Relaxed structures from a DFT study of an ordered monolayer of the phosphonic acid C11H26NO3P (R-PO(OH)2 → RPO3H* + H*, R = 11-aminoundecyl, H* on a surface anion) on bare monoclinic HfO2(001)

They can include metastable forms, forms that only their symmetry keeps from distorting, and reference structures, such as a clean host or a free molecule. Many lattices were held, and may come from another functional. Learned potentials proposed many of the starting structures, and made any amorphous part.

A slab (11 C, 26 H, 8 Hf, 1 N, 19 O and 1 P atoms), relaxed in rev-vdW-DF2 with the first 6 atoms held:
66
Lattice="5.0895 0 0 0 5.1842 0 0 0 48" pbc="T T F"
O 4.043 3.686 1
O 1.29 1.035 1.263
Hf 2.806 4.949 1.895
Hf 0.106 2.399 2.099
O 1.55 3.67 2.667
O 3.633 1.3 2.998
O 3.936 3.967 3.574
O 0.867 1.608 4.004
Hf 2.476 2.813 4.465
Hf 4.747 0.223 4.831
O 1.249 4.188 5.284
O 3.178 1.307 5.749
O 3.607 3.851 6.156
O 0.43 0.965 6.691
Hf 2.078 4.963 7.102
Hf 4.309 2.38 7.476
O 0.857 3.553 7.917
O 2.756 1.313 8.387
O 3.193 3.96 8.787
O 5.075 1.611 9.332
Hf 1.658 2.754 9.728
Hf 3.941 0.183 10.156
O 0.507 4.221 10.58
H 1.43 0.276 10.858
O 2.127 1.014 10.875
O 3.062 3.429 11.345
O 4.414 1.282 11.966
H 0.345 3.932 12.149
P 3.819 2.607 12.46
O 4.98 3.544 12.981
H 1.861 1.875 13.57
H 2.017 4.421 13.836
C 2.777 2.393 13.903
H 3.316 1.709 14.586
C 2.45 3.733 14.582
H 3.386 4.204 14.931
H 0.448 0.264 15.412
H 0.617 2.961 15.433
C 1.475 3.583 15.749
C 0.96 4.932 16.25
H 1.817 0.394 16.527
H 1.967 3.037 16.577
H 4.033 1.487 17.091
H 4.246 4.16 17.171
C 0.007 4.818 17.439
C 4.562 0.981 17.925
H 0.323 1.642 18.184
H 0.527 4.309 18.274
H 2.555 2.715 18.769
H 2.772 0.204 18.865
C 3.622 0.865 19.126
C 3.085 2.214 19.604
H 3.931 2.88 19.862
H 4.148 0.366 19.964
H 1.045 3.933 20.403
H 1.3 1.429 20.546
C 2.14 2.105 20.801
C 1.586 3.459 21.244
H 2.425 4.136 21.497
H 2.68 1.623 21.641
H 4.907 2.654 22.194
C 0.635 3.361 22.431
N 0.028 4.671 22.718
H 0.758 0.193 22.853
H 1.188 2.931 23.297
H 4.572 4.64 23.584

A slab (11 C, 26 H, 8 Hf, 1 N, 19 O and 1 P atoms), relaxed in rev-vdW-DF2 with the first 6 atoms held:
66
Lattice="5.0895 0 0 0 5.1842 0 0 0 48" pbc="T T F"
O 4.043 3.686 1
O 1.29 1.035 1.263
Hf 2.806 4.949 1.895
Hf 0.106 2.399 2.099
O 1.55 3.67 2.667
O 3.633 1.3 2.998
O 3.935 3.967 3.575
O 0.865 1.608 4.004
Hf 2.474 2.813 4.465
Hf 4.745 0.223 4.829
O 1.246 4.188 5.283
O 3.175 1.305 5.748
O 3.602 3.848 6.157
O 0.426 0.963 6.691
Hf 2.072 4.961 7.103
Hf 4.304 2.377 7.475
O 0.854 3.548 7.916
O 2.749 1.316 8.381
O 3.187 3.959 8.791
O 5.066 1.609 9.334
Hf 1.655 2.746 9.727
Hf 3.937 0.178 10.158
O 0.501 4.214 10.576
H 1.425 0.263 10.844
O 2.118 1.004 10.862
O 3.054 3.411 11.361
O 4.393 1.264 11.975
H 0.348 3.919 12.136
P 3.818 2.596 12.477
O 4.999 3.526 12.975
H 1.246 1.087 13.344
C 2.847 2.414 13.979
H 2.616 0.267 14.11
H 2.224 3.322 14.05
C 1.979 1.168 14.16
H 3.596 2.476 14.79
H 4.643 0.032 14.966
C 1.259 1.242 15.51
H 0.695 2.194 15.553
H 0.851 4.311 15.732
C 0.3 0.086 15.779
H 2.006 1.301 16.326
H 2.937 4.227 16.609
C 4.69 0.198 17.132
H 4.151 1.164 17.187
H 4.246 3.278 17.321
C 3.709 4.243 17.403
H 0.358 0.232 17.939
H 1.268 3.189 18.229
C 3.031 4.322 18.77
H 2.493 0.101 18.855
H 2.586 2.215 18.878
C 2.051 3.175 19.012
H 3.798 4.331 19.568
H 4.726 2.068 19.805
H 0.952 1.064 20.418
C 1.389 3.191 20.391
H 0.841 4.139 20.541
C 0.424 2.021 20.583
H 2.171 3.166 21.175
H 3.188 0.915 21.377
C 4.854 1.988 21.956
N 3.95 0.828 22.058
H 4.361 2.965 22.141
H 0.543 1.873 22.732
H 3.509 0.793 22.98

A slab (11 C, 26 H, 8 Hf, 1 N, 19 O and 1 P atoms), relaxed in rev-vdW-DF2 with the first 6 atoms held:
66
Lattice="5.0895 0 0 0 5.1842 0 0 0 48" pbc="T T F"
O 4.043 3.686 1
O 1.29 1.035 1.263
Hf 2.806 4.949 1.895
Hf 0.106 2.399 2.099
O 1.55 3.67 2.667
O 3.633 1.3 2.998
O 3.934 3.965 3.576
O 0.87 1.603 3.999
Hf 2.474 2.812 4.466
Hf 4.747 0.224 4.828
O 1.242 4.181 5.289
O 3.179 1.305 5.746
O 3.6 3.85 6.16
O 0.436 0.973 6.679
Hf 2.07 4.959 7.107
Hf 4.305 2.374 7.472
O 0.843 3.561 7.934
O 2.754 1.314 8.38
O 3.184 3.948 8.796
O 5.087 1.578 9.308
Hf 1.65 2.736 9.734
Hf 3.956 0.164 10.153
O 0.49 4.185 10.609
H 1.443 0.244 10.873
O 2.142 0.977 10.868
O 3.029 3.403 11.361
O 4.464 1.304 11.931
H 0.3 3.932 12.214
P 3.795 2.58 12.463
O 4.909 3.554 13.033
H 2.052 1.399 13.477
C 2.731 2.181 13.858
H 2.106 3.061 14.091
H 4.375 1.081 14.786
C 3.523 1.715 15.099
H 4.516 3.623 15.285
H 2.87 1.063 15.709
C 4.017 2.893 15.944
H 3.14 3.417 16.373
H 0.728 1.918 16.65
H 0.963 4.392 16.974
C 4.985 2.521 17.066
C 0.461 3.77 17.743
H 4.487 1.873 17.815
H 4.713 4.389 18.121
H 2.26 2.847 18.529
H 2.538 0.161 18.645
C 1.439 3.502 18.884
C 2.023 4.793 19.457
H 0.928 2.935 19.686
H 1.196 0.268 19.785
H 4.077 1.245 20.309
H 3.817 3.917 20.297
C 2.994 4.586 20.618
C 3.573 0.715 21.142
H 2.48 4.056 21.444
H 2.746 1.37 21.472
H 0.568 2.355 21.935
H 0.294 5.048 21.998
C 4.557 0.534 22.297
C 0.053 1.856 22.776
H 4.034 0.042 23.141
H 4.311 2.528 23.078
N 1.05 1.64 23.837
H 1.446 2.534 24.142
H 0.6 1.226 24.659

A slab (11 C, 26 H, 8 Hf, 1 N, 19 O and 1 P atoms), relaxed in rev-vdW-DF2 with the first 6 atoms held:
66
Lattice="5.0895 0 0 0 5.1842 0 0 0 48" pbc="T T F"
O 4.043 3.686 1
O 1.29 1.035 1.263
Hf 2.806 4.949 1.895
Hf 0.106 2.399 2.099
O 1.55 3.67 2.667
O 3.633 1.3 2.998
O 3.929 3.966 3.584
O 0.88 1.586 3.985
Hf 2.469 2.807 4.468
Hf 4.742 0.231 4.827
O 1.214 4.147 5.314
O 3.196 1.319 5.736
O 3.592 3.867 6.181
O 0.472 1.011 6.655
Hf 2.039 4.934 7.115
Hf 4.328 2.389 7.475
O 0.793 3.641 8.03
O 2.84 1.217 8.373
O 3.178 3.837 8.834
O 0.099 1.617 9.277
Hf 1.621 2.746 9.931
Hf 3.985 0.149 9.965
O 0.803 4.589 10.581
H 1.448 0.118 10.881
O 2.644 1.257 10.923
O 3.457 3.888 11.482
O 0.413 2.326 11.794
H 2.896 1.568 12.439
P 4.353 3.073 12.482
O 3.39 2.046 13.203
H 0.298 5.021 13.374
C 4.902 4.137 13.827
H 2.931 4.979 14.099
H 0.593 3.585 14.385
C 3.728 4.548 14.729
H 3.297 3.647 15.196
H 4.692 1.198 15.37
H 2.244 1.46 15.671
C 4.095 0.379 15.812
C 2.838 0.958 16.461
H 4.737 5.085 16.578
H 2.204 0.131 16.836
H 3.78 2.745 17.253
H 1.289 3.089 17.295
C 3.097 1.945 17.598
C 1.806 2.568 18.128
H 3.628 1.433 18.425
H 1.116 1.762 18.446
H 2.689 4.359 18.971
H 0.175 4.646 18.962
C 2.008 3.545 19.285
C 0.697 4.14 19.799
H 2.526 3.026 20.116
H 0.026 3.318 20.115
H 1.497 0.793 20.614
H 4.047 0.91 20.679
C 0.875 5.127 20.953
C 4.637 0.46 21.504
H 1.447 4.648 21.771
H 4.033 4.801 21.887
H 0.308 2.345 22.233
H 2.931 2.342 22.417
C 4.799 1.489 22.618
N 3.485 1.882 23.146
H 0.295 1.049 23.444
H 3.583 2.559 23.906

A slab (22 C, 52 H, 24 Hf, 2 N, 54 O and 2 P atoms), relaxed in rev-vdW-DF2 with the first 18 atoms held:
156
Lattice="-10.179 5.1842 0 -5.0895 -5.1842 0 0 0 48" pbc="T T F"
O -11.226 -1.498 1
O -6.136 -1.498 1
O -11.226 3.686 1
O -13.978 1.035 1.263
O -8.889 1.035 1.263
O -3.799 1.035 1.263
Hf -12.462 -0.235 1.895
Hf -7.373 -0.235 1.895
Hf -2.283 -0.235 1.895
Hf -4.983 -2.785 2.099
Hf -10.072 2.399 2.099
Hf -4.983 2.399 2.099
O -8.629 -1.515 2.667
O -3.539 -1.515 2.667
O -8.629 3.67 2.667
O -6.546 -3.885 2.998
O -11.635 1.299 2.998
O -6.546 1.299 2.998
O -11.332 -1.218 3.584
O -6.25 -1.215 3.572
O -11.324 3.963 3.555
O -4.214 -3.589 3.994
O -9.308 1.599 4.004
O -4.233 1.614 4.009
Hf -2.603 -2.381 4.442
Hf -7.706 -2.373 4.466
Hf -7.695 2.801 4.476
Hf -5.425 -4.97 4.819
Hf -10.502 0.21 4.84
Hf -5.453 0.231 4.826
O -3.849 -0.994 5.242
O -8.926 -1.005 5.309
O -8.924 4.173 5.289
O -7.005 -3.895 5.742
O -12.085 1.29 5.749
O -7.015 1.292 5.767
O -6.578 -1.35 6.149
O -1.481 -1.357 6.103
O -11.648 -1.355 6.18
O -4.652 -4.221 6.669
O -9.726 0.982 6.695
O -4.673 0.965 6.694
Hf -3.041 -0.249 7.04
Hf -13.168 -0.206 7.082
Hf -8.08 -0.216 7.131
Hf -5.891 -2.828 7.465
Hf -10.964 2.379 7.454
Hf -5.814 2.39 7.555
O -4.261 -1.664 7.852
O -9.365 3.63 7.941
O -9.303 -1.597 7.963
O -7.464 -3.914 8.377
O -12.479 1.302 8.387
O -7.434 1.34 8.461
O -1.949 -1.259 8.653
O -12.067 -1.19 8.798
O -6.931 -1.238 8.776
O -5.124 -3.625 9.327
O -10.168 1.643 9.331
O -5.03 1.634 9.391
Hf -8.506 2.804 9.643
Hf -3.486 -2.431 9.686
Hf -8.411 -2.44 9.814
Hf -1.317 0.145 9.999
Hf -6.094 0.09 10.236
Hf -11.363 0.275 10.197
O -4.579 -1.035 10.55
O -9.679 -0.911 10.631
O -9.7 4.29 10.646
H -13.886 0.304 10.813
O -13.197 1.047 10.853
O -7.571 -3.869 10.984
O -7.995 1.338 11.129
O -2.008 -1.717 11.164
H -9.116 -0.486 11.321
O -7.285 -1.29 11.373
O -7.135 3.569 11.378
H -9.85 4.048 11.682
H -6.856 -1.985 11.908
O -10.929 1.364 11.948
O -5.726 1.388 12.009
P -7.037 2.174 12.092
P -11.513 2.733 12.414
O -10.416 3.649 12.946
H -3.484 -3.149 13.053
H -9.183 0.788 13.372
C -12.814 2.447 13.624
H -9.054 -1.687 13.769
H -6.919 -0.447 13.845
C -7.66 2.27 13.772
H -8.297 3.166 13.813
H -2.945 -1.755 14.019
C -8.483 1.033 14.187
H -11.671 0.741 14.329
H -14.087 0.148 14.445
H -6.783 2.422 14.428
C -7.697 -0.214 14.595
H -4.214 0.999 14.604
C -12.402 1.465 14.732
H -7.138 -2.983 14.815
C -8.641 -1.411 14.76
H -9.12 1.339 15.034
C -13.59 0.674 15.283
C -8.007 -2.641 15.413
H -9.508 -1.096 15.378
H -7.165 -0.02 15.545
H -11.886 2.009 15.544
C -3.908 1.389 15.595
H -4.169 -3.822 15.7
H -9.611 3.426 15.797
H -4.767 -1.308 15.854
H -12.287 -0.907 15.938
H -2.505 -0.228 15.994
H -4.829 1.79 16.067
C -13.157 -0.346 16.334
H -7.606 -2.35 16.403
C -3.383 0.25 16.476
C -9.154 3.833 16.72
C -4.452 -0.801 16.788
H -10.075 1.228 16.94
H -7.741 2.24 17.042
H -5.355 -0.278 17.163
H -12.783 0.173 17.238
H -5.531 -3.337 17.324
H -9.974 4.349 17.255
H -3.018 0.679 17.43
H -3.187 -2.442 17.453
C -8.606 2.688 17.573
C -4.04 -1.845 17.83
H -10.209 -1.187 17.788
C -9.611 1.578 17.883
H -8.076 0.068 18.011
C -5.199 -2.769 18.214
H -6.067 -2.159 18.525
H -10.441 1.978 18.498
H -8.194 3.091 18.518
C -8.964 0.389 18.593
H -5.145 1.594 18.626
H -3.676 -1.321 18.735
C -9.885 -0.817 18.781
H -1.071 -0.089 18.802
H -8.237 -2.183 19.077
H -14.123 0.88 19.083
C -4.874 -3.751 19.336
H -10.808 -0.505 19.308
N -6.023 -4.639 19.595
C -9.204 -1.942 19.558
H -8.577 0.714 19.577
C -4.932 1.959 19.658
H -5.913 2.176 20.12
H -3.267 0.846 20.163
H -4.668 -3.193 20.266
H -0.751 -0.045 20.411
H -4.705 0.091 20.523
N -4.226 0.993 20.501
H -8.961 -1.6 20.58

A slab (22 C, 52 H, 24 Hf, 2 N, 54 O and 2 P atoms), relaxed in rev-vdW-DF2 with the first 18 atoms held:
156
Lattice="-10.179 5.1842 0 -5.0895 -5.1842 0 0 0 48" pbc="T T F"
O -11.226 -1.498 1
O -6.136 -1.498 1
O -11.226 3.686 1
O -13.978 1.035 1.263
O -8.889 1.035 1.263
O -3.799 1.035 1.263
Hf -12.462 -0.235 1.895
Hf -7.373 -0.235 1.895
Hf -2.283 -0.235 1.895
Hf -4.983 -2.785 2.099
Hf -10.072 2.399 2.099
Hf -4.983 2.399 2.099
O -8.629 -1.515 2.667
O -3.539 -1.515 2.667
O -8.629 3.67 2.667
O -6.546 -3.885 2.998
O -11.635 1.299 2.998
O -6.546 1.299 2.998
O -11.318 -1.204 3.546
O -6.244 -1.232 3.579
O -11.324 3.967 3.559
O -4.209 -3.587 3.984
O -9.325 1.639 4.027
O -4.256 1.63 4.07
Hf -2.599 -2.38 4.443
Hf -7.681 2.809 4.444
Hf -7.708 -2.369 4.493
Hf -5.423 -4.962 4.821
Hf -10.511 0.218 4.813
Hf -5.45 0.182 4.86
O -8.876 -0.905 5.243
O -3.82 -1.008 5.269
O -8.91 4.183 5.277
O -12.064 1.315 5.723
O -7.006 -3.899 5.779
O -7.012 1.314 5.763
O -11.618 -1.34 6.082
O -1.449 -1.332 6.131
O -6.576 -1.361 6.17
O -4.611 -4.193 6.633
O -4.763 0.767 6.778
O -9.797 0.89 6.806
Hf -13.106 -0.145 7.03
Hf -3.019 -0.258 7.097
Hf -8.181 -0.319 7.177
Hf -5.897 2.337 7.4
Hf -5.849 -2.839 7.486
Hf -10.86 2.482 7.486
O -9.12 -2.053 7.589
O -4.171 -1.71 7.916
O -9.257 3.693 7.942
O -12.365 1.332 8.387
O -7.44 1.262 8.406
O -7.401 -3.966 8.484
O -11.959 -1.192 8.623
O -1.831 -1.269 8.713
O -6.85 -1.352 8.795
O -4.929 -3.673 9.254
O -5.238 1.768 9.384
O -9.208 -0.573 9.543
O -10.121 1.96 9.472
Hf -8.584 -2.466 9.658
Hf -3.425 -2.407 9.791
Hf -8.403 3.008 9.791
Hf -11.06 0.259 9.868
Hf -1.003 0.041 10.019
Hf -6.426 0.232 9.975
O -4.404 -0.518 10.265
O -9.516 4.372 10.692
O -12.604 1.262 10.946
O -7.036 -3.478 11.037
O -11.778 -1.431 11.136
O -7.805 1.371 11.071
H -4.088 -0.395 11.188
O -2.168 -1.235 11.288
H -13.248 0.69 11.418
H -8.549 0.831 11.465
O -6.704 -1.071 11.636
O -4.687 -2.717 11.724
O -9.444 -2.351 11.704
H -11.923 3.296 11.876
P -6.175 -2.492 11.96
O -10.131 0.138 11.95
P -10.541 -1.349 12.117
H -1.259 0.173 13.027
H -6.674 1.528 13.11
C -6.621 -2.938 13.639
H -7.708 -2.751 13.693
C -11.123 -1.696 13.785
H -12.058 -1.114 13.886
C -6.306 -4.413 13.952
C -6.283 1.993 14.031
H -2.165 -1.834 14.09
H -5.32 1.495 14.247
H -5.273 -4.506 14.332
H -6.128 -2.246 14.34
H -7.764 -0.242 14.394
H -10.402 -1.269 14.503
H -3.239 0.371 14.57
C -2.214 0.155 14.933
H -8.254 2.175 14.899
C -2.065 -1.359 15.085
H -13.314 1.24 15.171
C -7.28 1.712 15.157
C -7.467 0.209 15.361
H -11.228 3.578 15.449
H -6.485 -0.239 15.618
H -8.785 -2.185 15.681
H -4.12 -1.685 15.66
H -2.131 0.644 15.922
C -3.109 -1.956 16.026
H -6.948 2.187 16.1
H -9.483 0.208 16.151
C -13.2 1.71 16.169
H -9.203 4.319 16.336
C -8.483 -0.177 16.436
H -12.185 1.432 16.519
C -8.555 -1.691 16.645
H -5.076 -3.765 16.768
H -7.549 -2.062 16.928
H -4.771 1.063 16.854
H -3.017 -1.49 17.026
C -4.065 -4.035 17.133
C -14.165 -0.365 17.316
H -10.579 -1.781 17.404
H -8.23 0.315 17.393
H -10.163 2.282 17.488
C -9.572 -2.147 17.69
H -13.15 -0.64 17.665
C -4.523 1.516 17.834
H -5.751 -0.944 17.992
H -0.944 -0.614 17.961
H -3.963 -3.541 18.118
H -3.508 1.146 18.083
C -10.11 4.282 18.305
C -10.044 2.766 18.477
H -11.139 0.313 18.642
H -6.524 1.375 18.647
H -9.345 -1.679 18.666
H -9.045 2.468 18.846
C -5.507 1.009 18.887
C -5.518 -0.517 18.987
H -6.776 -2.909 19.14
H -12.105 2.554 19.085
H -4.51 -0.888 19.25
H -9.971 4.778 19.285
C -11.102 2.218 19.429
N -10.977 0.759 19.55
H -7.527 -0.644 19.777
H -5.25 1.445 19.872
N -6.471 -2.524 20.038
C -6.519 -1.054 20.004
H -11.681 0.383 20.19
H -10.953 2.653 20.433
H -7.109 -2.892 20.747
H -6.251 -0.687 21.01

A slab (22 C, 52 H, 24 Hf, 2 N, 54 O and 2 P atoms), relaxed in rev-vdW-DF2 with the first 18 atoms held:
156
Lattice="-10.179 5.1842 0 -5.0895 -5.1842 0 0 0 48" pbc="T T F"
O -11.226 -1.498 1
O -6.136 -1.498 1
O -11.226 3.686 1
O -13.978 1.035 1.263
O -8.889 1.035 1.263
O -3.799 1.035 1.263
Hf -12.462 -0.235 1.895
Hf -7.373 -0.235 1.895
Hf -2.283 -0.235 1.895
Hf -4.983 -2.785 2.099
Hf -10.072 2.399 2.099
Hf -4.983 2.399 2.099
O -8.629 -1.515 2.667
O -3.539 -1.515 2.667
O -8.629 3.67 2.667
O -6.546 -3.885 2.998
O -11.635 1.299 2.998
O -6.546 1.299 2.998
O -11.334 -1.209 3.569
O -6.236 -1.219 3.56
O -11.33 3.965 3.574
O -4.224 -3.576 4.008
O -9.326 1.616 4.021
O -4.225 1.612 4.007
Hf -7.695 -2.375 4.45
Hf -2.601 -2.385 4.47
Hf -7.697 2.807 4.459
Hf -5.42 -4.974 4.829
Hf -10.543 0.228 4.841
Hf -5.421 0.209 4.825
O -8.928 -0.981 5.247
O -3.81 -0.984 5.26
O -8.922 4.186 5.277
O -7.003 1.287 5.746
O -7.002 -3.892 5.754
O -12.116 1.291 5.769
O -11.664 -1.357 6.133
O -6.563 -1.357 6.12
O -1.458 -1.367 6.168
O -4.66 -4.237 6.693
O -9.786 0.942 6.738
O -4.656 0.937 6.692
Hf -13.188 -0.231 7.098
Hf -8.12 -0.243 7.055
Hf -2.974 -0.212 7.076
Hf -5.865 -2.815 7.466
Hf -5.884 2.348 7.459
Hf -10.934 2.395 7.569
O -9.339 -1.661 7.847
O -4.207 -1.636 7.849
O -9.295 3.541 7.929
O -7.385 -3.896 8.419
O -7.466 1.271 8.382
O -12.493 1.254 8.475
O -12.028 -1.277 8.724
O -7.03 -1.256 8.699
O -1.88 -1.21 8.783
O -5.045 -3.529 9.32
O -5.151 1.649 9.344
O -10.165 1.696 9.502
Hf -8.629 -2.335 9.732
Hf -3.486 -2.269 9.698
Hf -8.417 2.73 9.797
Hf -6.352 0.153 10.031
Hf -11.347 0.111 10.068
Hf -1.24 0.321 10.155
O -9.738 -0.911 10.522
O -4.61 -0.838 10.457
O -9.667 4.343 10.551
H -3.707 0.384 10.864
O -3.042 1.161 10.897
O -7.55 1.368 11.005
O -12.595 1.528 11.193
O -7.128 -1.612 11.303
O -12.407 -1.212 11.35
H -14.254 -0.475 11.313
O -2.108 -1.29 11.383
H -6.831 3.285 11.845
O -5.724 -3.722 11.858
H -9.937 2.088 12.085
P -12.247 2.636 12.313
P -6.438 -2.476 12.428
C -10.581 2.378 12.934
H -8.623 -3.116 13.199
O -5.405 -1.556 13.158
H -4.433 -1.934 13.255
H -10.234 3.38 13.254
O -3.069 -2.512 13.43
H -8.376 0.917 13.494
C -7.653 -2.935 13.688
H -10.794 0.381 13.791
H -2.297 0.109 13.92
H -5.098 -4.135 14.141
C -10.399 1.374 14.078
H -7.755 -2.042 14.327
C -8.905 1.271 14.399
C -2.137 1.021 14.522
H -8.515 2.291 14.595
H -6.576 -0.045 14.79
C -5.776 -4.117 15.012
H -10.98 1.7 14.959
H -13.587 -0.398 15.076
H -8.975 -0.638 15.423
H -2.828 0.942 15.383
H -5.58 -3.156 15.518
C -8.545 0.372 15.578
H -10.841 4.144 15.56
C -7.027 0.274 15.748
H -4.673 -1.133 15.913
C -0.273 -0.075 15.941
H -6.621 1.284 15.948
C -14.017 -0.142 16.066
H -11.606 -1.57 16.183
H -13.629 0.869 16.295
H -9.01 0.752 16.509
H -7.018 -1.679 16.68
C -6.568 -0.681 16.848
H -2.677 -2.189 16.949
C -5.046 -0.814 16.905
H -0.73 0.058 16.94
H -8.834 3.052 16.922
H -4.601 0.183 17.086
C -8.416 4.059 17.115
C -11.98 -1.209 17.163
H -9.613 -2.625 17.262
H -11.56 -0.195 17.296
H -4.988 -2.788 17.798
H -6.952 -0.341 17.829
H -10.798 1.953 17.918
C -3.015 -1.904 17.966
C -4.538 -1.789 17.968
H -8.797 4.356 18.112
H -2.584 -0.909 18.175
H -6.824 2.069 18.195
H -7.573 -3.66 18.259
C -9.93 -2.246 18.255
C -6.362 3.073 18.278
H -9.484 -1.24 18.357
H -13.056 1.274 18.799
C -11.122 2.214 18.943
H -4.879 -1.464 18.97
C -12.643 2.283 18.984
H -10.717 3.228 19.15
C -7.856 -3.302 19.267
H -11.762 -1.693 19.253
H -4.737 1.013 19.262
C -4.283 2.018 19.342
H -7.398 -2.296 19.379
N -10.602 1.179 19.85
H -9.578 1.171 19.832
H -2.789 -2.601 19.999
H -6.334 -4.332 20.205
N -2.266 0.901 20.242
H -9.658 -2.772 20.337
H -10.873 1.391 20.814
H -2.508 1.195 21.193

A slab (22 C, 52 H, 24 Hf, 2 N, 54 O and 2 P atoms), relaxed in rev-vdW-DF2 with the first 18 atoms held:
156
Lattice="-10.179 5.1842 0 -5.0895 -5.1842 0 0 0 48" pbc="T T F"
O -11.226 -1.498 1
O -6.136 -1.498 1
O -11.226 3.686 1
O -13.978 1.035 1.263
O -8.889 1.035 1.263
O -3.799 1.035 1.263
Hf -12.462 -0.235 1.895
Hf -7.373 -0.235 1.895
Hf -2.283 -0.235 1.895
Hf -4.983 -2.785 2.099
Hf -10.072 2.399 2.099
Hf -4.983 2.399 2.099
O -8.629 -1.515 2.667
O -3.539 -1.515 2.667
O -8.629 3.67 2.667
O -6.546 -3.885 2.998
O -11.635 1.299 2.998
O -6.546 1.299 2.998
O -11.331 -1.232 3.59
O -6.253 -1.207 3.588
O -11.326 3.967 3.554
O -4.224 -3.572 3.999
O -9.295 1.584 3.986
O -4.231 1.607 4.011
Hf -2.615 -2.366 4.442
Hf -7.705 -2.38 4.475
Hf -7.693 2.789 4.476
Hf -5.436 -4.958 4.817
Hf -10.488 0.201 4.823
Hf -5.45 0.235 4.849
O -8.945 -1.051 5.339
O -3.849 -0.982 5.267
O -8.91 4.195 5.254
O -7.002 -3.885 5.746
O -12.067 1.294 5.714
O -7.015 1.29 5.766
O -1.488 -1.336 6.095
O -11.648 -1.36 6.227
O -6.577 -1.344 6.18
O -9.699 0.977 6.639
O -4.66 -4.227 6.677
O -4.667 0.983 6.74
Hf -13.192 -0.221 7.065
Hf -8.089 -0.236 7.146
Hf -3.033 -0.246 7.085
Hf -10.96 2.367 7.371
Hf -5.872 -2.812 7.499
Hf -5.82 2.4 7.603
O -9.351 3.591 7.848
O -4.214 -1.684 7.874
O -9.335 -1.552 8.085
O -12.477 1.294 8.311
O -7.437 -3.913 8.39
O -7.363 1.255 8.458
O -1.871 -1.295 8.689
O -6.918 -1.277 8.821
O -12.098 -1.257 8.93
O -10.13 1.571 9.178
O -5.101 -3.583 9.375
O -5.035 1.631 9.492
Hf -3.373 -2.561 9.696
Hf -8.661 2.864 9.68
Hf -8.407 -2.497 9.89
Hf -1.192 0.092 10.035
Hf -11.311 0.298 10.118
Hf -6.274 0.212 10.174
O -4.494 -0.961 10.495
O -9.698 4.208 10.64
O -12.956 1.07 10.814
O -9.916 -1.1 10.886
O -2.534 1.171 10.97
O -7.741 1.578 10.999
H -4.022 -0.495 11.223
O -2.041 -1.649 11.299
O -7.334 -1.364 11.316
H -9.534 -0.769 11.745
O -10.624 1.515 11.808
H -8.082 1.317 11.905
O -5.913 0.256 12.336
P -11.454 2.673 12.386
H -9.867 4.056 12.404
P -7.079 -0.688 12.756
H -12.788 0.105 13.097
O -10.465 3.685 13.122
O -8.357 -0.001 13.174
H -7.989 -3.483 13.265
H -3.432 -2.649 13.324
H -5.69 -2.49 13.449
C -12.624 2.184 13.67
C -6.563 -1.976 13.894
H -11.463 -1.796 13.975
C -12.661 0.693 14.024
C -7.695 -2.97 14.197
H -10.51 0.522 14.24
H -8.582 -2.414 14.548
H -3.52 -0.4 14.573
H -13.57 0.517 14.627
H -12.356 2.784 14.555
H -6.216 -1.47 14.814
C -11.421 0.215 14.782
H -1.288 0.648 14.915
C -11.395 -1.304 14.967
H -7.564 1.355 15.033
C -7.293 -4.007 15.246
H -10.411 -1.595 15.375
C -3.305 0.149 15.511
H -8.398 3.615 15.524
H -11.387 0.713 15.772
H -4.247 0.673 15.765
H -4.106 -2.501 15.884
C -7.393 3.329 15.89
C -7.336 1.806 16.015
H -8.552 -0.694 16.147
H -7.031 -3.494 16.191
H -6.298 1.5 16.263
H -1.95 -1.274 16.423
C -2.944 -0.828 16.631
C -3.963 -1.95 16.834
H -9.323 1.573 16.838
H -12.372 -1.391 16.892
H -14.712 0.522 17.046
H -4.953 -1.514 17.076
C -8.27 -0.286 17.136
C -8.291 1.24 17.062
H -9.492 -2.77 17.264
H -7.233 -0.637 17.324
H -2.83 -0.269 17.579
H -12.713 1.884 17.745
C -3.566 -2.942 17.929
C -4.508 -4.142 18.024
H -10.221 -0.468 18.044
H -8.048 1.661 18.057
H -5.542 -3.788 18.205
C -9.197 -0.851 18.212
H -10.135 3.499 18.164
C -9.215 -2.377 18.261
H -5.47 0.449 18.38
H -8.203 -2.77 18.477
H -3.537 -2.41 18.9
H -13.263 -0.303 18.946
C -14.305 0.035 19.111
H -6.105 2.699 19.109
C -10.151 4.011 19.143
H -8.896 -0.45 19.199
H -1.013 -0.825 19.294
N -5.102 0.784 19.275
C -5.102 2.254 19.294
H -5.723 0.411 19.998
H -14.311 0.54 20.097
H -8.78 2.623 20.069
N -10.719 1.844 20.156
C -9.808 2.996 20.228
H -9.882 -2.603 20.303
H -11.687 2.148 20.291
H -10.515 1.166 20.894
H -9.811 3.507 21.216
